Compound  Symmetry  Case  Functional  Remark  ³¹P Fermi contact hyperfine constant [MHz]  ³¹P anisotropic hyperfine coupling constant b (A∥ = a + 2b) [MHz]
zinc-blende GaP  F-43m  vacancy of Ga next to a vacancy of P, charge +2, spin 1, about Cs symmetry, nucleus: P with 3 Ga at 2.35 to 2.36 Å, 3.67 Å from the atom with the most spin, mean of 2 alike  r²SCAN on HSE06 geometries  the isotropic part lacks core polarization  259  63.5
InP  -  phosphorus–indium divacancy (V_P–V_In), charge -1, spin 1/2, about C3v symmetry, nucleus: P with 4 In at 2.56 Å, 6.32 Å from the atom with the most spin, mean of 6 alike  PBEsol on HSE06 geometries  this charge is never the stable one; the isotropic part lacks core polarization; in a test radical the isotropic part was over 25% off the all-electron value  12.5  2.40